Calculated properties

At the rev-vdW-DF2 level, a nanosheet of rhombohedral GeBiSbTe4 (space group R3m, rhombohedral) (1 layer) shows a calculated direct band gap of 0.588 eV. Experimentally, bulk GeBiSbTe4 (trigonal, R-3m) has a band gap of 0.2 eV.

At the LDA level, a neutral vacancy on the Mg sublattice in spinel magnesium gallium oxide (space group Fd-3m, cubic) (28-atom cell) shows a total magnetic moment per cell of 2 μB and a largest on-site spin moment of 0.497 μB.

According to PET-OMat-S (machine-learned potential), trigonal PdAuSn2 (space group P-3m1, trigonal) has a volume of 22.2 Å³/atom.

According to LDA, rhombohedral PbSi9 (space group R3m, rhombohedral) (remark: doubtful: it includes the strain energy of another functional's geometry) has a ΔH_f of 0.15 eV atom⁻¹.